## thorium tin oxide Th2SnO2 in I4/mmm, #139
r²SCAN results
weight gain in the first step of aluminum uptake: 4.4 %